First-principles data

Calculations on the (0 0 1) surface plane of barium phosphide (Ba$_{5}$P$_{4}$) (space group Cmce) (4.2 Å film) with PET-OMat-S (machine-learned potential) yield a surface energy σ of 0.41 J/m^2.
With BEEF-vdW, we obtain for the (0 1 0) surface plane of thallium selenide (Tl$_{2}$Se$_{5}$) (space group C2/m) (12.3 Å film) (remark: doubtful: it includes the strain energy of another functional's geometry) a surface energy σ of 0.18 J/m^2.
Calculations on intermetallic MoRu$_{6}$(0 0 1) (space group C2/m) (11.9 Å film) with HSE06 (remark: doubtful: it includes the strain energy of another functional's geometry) yield a surface energy σ of 3.01 J/m^2.
With PBEsol, we obtain for Ta$_{2}$Ni$_{2}$GeSi(0 1 0) (space group Pmc2$_{1}$) (21.2 Å film) a surface energy σ of 2.68 J/m^2.
With CHGNet 0.3.0+D3(BJ) (machine-learned potential), we obtain for the (1 0 0) surface plane of strontium magnesium silicide (SrMgSi) (space group Pnma) (11.6 Å film) a surface energy σ of 0.83 J/m^2.
With HSE06, we obtain for the (110) surface of Mn2GaGe (space group I4mm) (3.8 Å film) (remark: doubtful: it includes the strain energy of another functional's geometry) a surface energy σ of 0.95 J/m^2.
Calculations on the (1 1 0) surface plane of lanthanum thallium telluride (LaTl$_{5}$Te$_{4}$) (space group C2/m) (8.9 Å film) with PBEsol yield a surface energy σ of 0.32 J/m^2.
With HSE06, we obtain for the (0 1 0) surface plane of silver zinc gallium selenide (AgZnGaSe$_{3}$) (space group Cm) (6.0 Å film) a surface energy σ of 0.31 J/m^2.
Calculations on the (001) surface of TlFeBr3 (space group Pnma) (15.1 Å film) with r2SCAN yield a surface energy σ of 0.13 J/m^2.
With SevenNet-l3i5 (machine-learned potential), we obtain for the (110) surface of YRhPdZn (space group F-43m) (6.8 Å film) a surface energy σ of 0.74 J/m^2.
With r2SCAN+SOC, we obtain for intermetallic Nb$_{6}$VPd(1 0 0) (space group I4/mmm) (9.1 Å film) (remark: doubtful: it includes the strain energy of another functional's geometry) a surface energy σ of 2.23 J/m^2.
Calculations on Na$_{2}$BaSiSe$_{4}$(1 0 0) (space group I-42m) (7.4 Å film) with AM05 (remark: doubtful: it includes the strain energy of another functional's geometry) yield a surface energy σ of 0.32 J/m^2.
With r2SCAN, we obtain for intermetallic TaNi$_{2}$Al$_{5}$(1 0 0) (space group I4/mmm) (9.8 Å film) a surface energy σ of 1.86 J/m^2.
With BEEF-vdW, we obtain for the (100) surface of ScAgTe2 (space group P-421m) (13.4 Å film) (remark: doubtful: it includes the strain energy of another functional's geometry) a surface energy σ of 0.37 J/m^2.
Calculations on the (11-20) surface plane of potassium praseodymium sulfide (KPrS$_{2}$) (space group R-3m) (4.1 Å film) with r2SCAN yield a surface energy σ of 0.52 J/m^2.
With BEEF-vdW, we obtain for the (11-20) surface of NaCuBrI (space group P3m1) (8.7 Å film) (remark: doubtful: it includes the strain energy of another functional's geometry) a surface energy σ of 0.14 J/m^2.
Calculations on intermetallic Ni$_{2}$CuIn$_{2}$(11-20) (space group P3m1) (8.4 Å film) with BLYP (remark: doubtful: it includes the strain energy of another functional's geometry) yield a surface energy σ of 0.47 J/m^2.
Calculations on the (110) surface of Nb5Pd4Au (space group P4/mmm) (5.9 Å film) with r2SCAN+SOC (remark: doubtful: it includes the strain energy of another functional's geometry) yield a surface energy σ of 2.16 J/m^2.
Calculations on MgPb$_{3}$S$_{3}$Se(0 1 0) (space group Cm) (10.2 Å film) with HSE06 yield a surface energy σ of 0.39 J/m^2.
Calculations on the (100) surface of NbAs2 (space group C2/m) (8.1 Å film) with r2SCAN yield a surface energy σ of 1.50 J/m^2.
With HSE06, we obtain for the (10-10) surface of Ag3AuSe2 (space group R32) (8.4 Å film) (remark: doubtful: it includes the strain energy of another functional's geometry) a surface energy σ of 0.15 J/m^2.
With HSE12s, we obtain for the (1 0 0) surface plane of zirconium tantalum cobalt silicide (ZrTaCoSi$_{2}$) (space group I-4m2) (5.7 Å film) (remark: doubtful: it includes the strain energy of another functional's geometry) a surface energy σ of 2.18 J/m^2.
With LDA, we obtain for intermetallic HfTaMn$_{2}$(1 1 0) (space group P4/mmm) (6.5 Å film) (remark: doubtful: it includes the strain energy of another functional's geometry) a surface energy σ of 3.17 J/m^2.
Calculations on intermetallic Fe$_{4}$PtNi$_{3}$(11-20) (space group R3m) (3.8 Å film) with r2SCAN yield a surface energy σ of 2.19 J/m^2.
Calculations on the (0 0 1) surface plane of zirconium nickel silicide (ZrNiSi) (space group I4/mmm) (6.5 Å film) with vdW-DF-C09 (remark: doubtful: it includes the strain energy of another functional's geometry) yield a surface energy σ of 2.45 J/m^2.
Calculations on BaCF(0 1 0) (space group C2/m) (8.7 Å film) with r2SCAN+rVV10 yield a surface energy σ of 0.66 J/m^2.
Calculations on the (1 0 0) surface plane of cobalt aluminum germanide (CoAlGe) (space group P4/nmm) (5.8 Å film) with optB86b-vdW (remark: doubtful: it includes the strain energy of another functional's geometry) yield a surface energy σ of 1.62 J/m^2.
Calculations on the (100) surface of Mg5Sc3 (space group I4/mmm) (10.0 Å film) with PBEsol yield a surface energy σ of 1.05 J/m^2.
With HSE06, we obtain for intermetallic Ti$_{3}$W$_{3}$Al$_{2}$(10-10) (space group R32) (6.1 Å film) (remark: doubtful: it includes the strain energy of another functional's geometry) a surface energy σ of 2.45 J/m^2.
With PBEsol, we obtain for In$_{4}$SbSe$_{3}$(1 0 0) (space group I4/mmm) (8.8 Å film) a surface energy σ of 0.35 J/m^2.
With HSE12s, we obtain for intermetallic La$_{3}$Cu$_{2}$Zn$_{7}$(1 0 0) (space group C2/m) (4.4 Å film) (remark: doubtful: it includes the strain energy of another functional's geometry) a surface energy σ of 0.97 J/m^2.
With r2SCAN+rVV10, we obtain for intermetallic CoNi$_{3}$Cu$_{2}$(1 1 0) (space group P4mm) (5.2 Å film) (remark: doubtful: it includes the strain energy of another functional's geometry) a surface energy σ of 2.54 J/m^2.